PET-OMat-S (machine-learned potential) gives SrCu<sub>4</sub>Sb<sub>2</sub> (R-3m, no. 166) (remark: doubtful: the cell is unstable against strain in DFT) an elastic stiffness c11 of 115.2 GPa, an elastic stiffness c12 of 56.32 GPa, an elastic stiffness c13 of 40.77 GPa, an elastic stiffness c33 of 98.92 GPa and an elastic stiffness c44 of -51.60 GPa.

DFT-LDA gives Sr<sub>8</sub>RuIr<sub>3</sub> (Pm-3m, no. 221) (-1% strain applied along the [111] axis) a volume of 28.6 Å³/atom.

HSE06 hybrid DFT predicts that Ca2MgN6C6O6 (R-3) has a volume of 10.2 Å³/atom.

r2SCAN meta-GGA gives Nb<sub>4</sub>C<sub>3</sub> (I4/mmm, no. 139) (in the W<sub>4</sub>C<sub>3</sub> lattice) a near-Fermi-level density of states (DOS, window half-width ≈ 0.2 eV) of 0.374 states/eV per atom.

DFT-LDA predicts that WRh5 (P-62m) has a ΔH<sub>f</sub> of -0.20 eV per atom.

r2SCAN-L gives Rh4NiIrAl6 (I4/mmm) a near-Fermi-level density of states (DOS, window half-width ≈ 0.4 eV) of 0.400 states/eV per atom.

r2SCAN meta-GGA gives FrInTe2 (P63/mmc) a ΔH<sub>f</sub> of -0.73 eV per atom.

GGA-PBEsol gives Na<sub>2</sub>La<sub>2</sub>Se<sub>3</sub>S (Cm, no. 8) an ε(0) of 14.7.

HSE06 hybrid DFT gives CaRuPdIn (F-43m, no. 216) a near-Fermi-level density of states (DOS, window half-width ≈ 0.2 eV) of 0.461 states/eV per atom, an average electron speed at the Fermi level of 5.965 10⁵ m/s, a Hill-averaged shear modulus G<sub>H</sub> of 50.72 GPa, a VRH Young's modulus of 131.6 GPa, an elastic stiffness c11 of 163.9 GPa and an elastic stiffness c12 of 80.64 GPa.

TM gives FePt<sub>4</sub> (I4/m, no. 87) a computed band gap of 0.00 eV.

MACE-MPA-0 (machine-learned potential) predicts that NaZnP (P6<sub>3</sub>/mmc, no. 194) has a Hill-averaged shear modulus G<sub>H</sub> of 25.54 GPa, a VRH Young's modulus of 64.29 GPa, an elastic stiffness c11 of 127.6 GPa, an elastic stiffness c12 of 57.74 GPa, an elastic stiffness c13 of 18.26 GPa and an elastic stiffness c33 of 40.10 GPa.

MGGAC gives KNa<sub>2</sub>InCl<sub>6</sub> (R-3, no. 148) (remark: doubtful) a harmonic average of the effective mass of holes over crystal directions of 5.107 m0.